Simulation summary

According to r2SCAN+U, MgFeGeO4 [No. 74] has a rms displacement at 298 K (Mg, a) of 0.071 Å, a rms displacement at 298 K (Mg, b) of 0.066 Å, a rms displacement at 298 K (Mg, c) of 0.071 Å, a rms displacement at 298 K (Fe, a) of 0.066 Å, a rms displacement at 298 K (Fe, b) of 0.068 Å and a rms displacement at 298 K (Fe, c) of 0.065 Å. At the DFT-r2SCAN level, LaFe2P2 (lanthanum iron phosphide) [No. 139] shows a thermal pressure at 300 K (a) of 3.7 MPa/K, a thermal pressure at 300 K (b) of 3.7 MPa/K and a thermal pressure at 300 K (c) of 2.5 MPa/K. According to HSE06 + SOC, holes in CaZrO3 (calcium zirconium oxide) [No. 161] has a Seebeck coefficient at 600 K (doping 1e+18 per cm³) of 866 μV/K, a Seebeck coefficient at 600 K (doping 1e+19 per cm³) of 668 μV/K, a Seebeck coefficient at 600 K (doping 1e+20 per cm³) of 470 μV/K and a Seebeck coefficient at 600 K (doping 1e+21 per cm³) of 273 μV/K. According to r2SCAN+U and HSE06, Ca6Ni5O15 (calcium nickel oxide) [No. 4] has a strongest infrared line of 480 cm-1, a strongest infrared line's intensity of 1592 km/mol, a total infrared intensity of 15962 km/mol and a highest polar longitudinal frequency of 686 cm-1. According to HSE06 + SOC, HgSnS (mercury tin sulfide) [No. 63] has a undoped conductivity over relaxation time (300 K) of 52 ×10¹⁸ per Ω m s, a undoped conductivity over relaxation time (600 K) of 55 ×10¹⁸ per Ω m s and a undoped conductivity over relaxation time (900 K) of 60 ×10¹⁸ per Ω m s. At the r2SCAN+rVV10 level, Sr3Si2P4 [No. 15] (for T = 300 K) shows a frequency below which heat is carried in 100 nm grains (50%) of 59 cm-1 and a frequency below which heat is carried in 100 nm grains (90%) of 144 cm-1. At the DFT-r2SCAN level, titanite (CaTiSiO5) [No. 15] (for T = 300 K) shows a lattice thermal conductivity (a) of 3.5 W/(m K), a lattice thermal conductivity (b) of 3.3 W/(m K) and a lattice thermal conductivity (c) of 3.6 W/(m K). When CaTiSiO5 (sphene) is measured, the thermal conductivity is 2.33 W/(m K) (298 K). When CaTiSiO5 (titanite, P21/c) is measured, the thermal conductivity is 2.34 W/(m K) (293 K). At the HSE06 + SOC level, conduction-band electrons in La2AlN3 (lanthanum aluminum nitride) [No. 15] shows a Seebeck coefficient at 600 K (doping 1e+18 per cm³) of -627 μV/K, a Seebeck coefficient at 600 K (doping 1e+19 per cm³) of -429 μV/K, a Seebeck coefficient at 600 K (doping 1e+20 per cm³) of -238 μV/K and a Seebeck coefficient at 600 K (doping 1e+21 per cm³) of -88 μV/K.